crystal  symmetry  method  formation energy per atom [eV atom⁻¹]
Sn3Te4  R-3m  rev-vdW-DF2  -0.24